crystal & symmetry & functional & result \\
\hline
Mg6RhSb2 & P-62m, hexagonal & r2SCAN & Mg–Rh nearest-neighbor distance 2.71 Å; Mg–Sb nearest-neighbor distance 2.88 Å \\
MnWF6 & R-3, rhombohedral & r2SCAN+U & effective hole mass parallel to the ab plane 12 m_e; m*h,∥c 7.3 m_e \\
NaY(CO3)F2 & Pnma & r2SCAN & elastic constant C44 16.5 GPa; elastic constant C55 34.8 GPa; elastic constant C66 7.1 GPa \\
Ba2Ga3Sn & Pmm2, orthorhombic & r2SCAN & resistivity × MFP, worst axis 38.3 ×10⁻¹⁶ Ω m² \\
Ta2WMo & P4/mmm & r2SCAN & DOS at EF 0.69 per eV per atom \\
ZrNi4Ru & F-43m, cubic & r2SCAN & reflectance at 450 nm 59 %; reflectance at 550 nm 60 %; reflectance at 633 nm 57 %; reflectance at 650 nm 58 % \\
Zr3Sn & Cmcm, orthorhombic & r2SCAN & ε″ (interband, 3 eV) 14; ε″ (interband, 5 eV) 9.2 \\
NiCu3 & P6_3/mmc, hexagonal & r2SCAN & volume-normalized absorption cross section of a small nanosphere in water (400–700 nm) 18 μm²/μm³; volume-normalized absorption cross section of a small nanosphere in water (700–1350 nm) 4.6 μm²/μm³ \\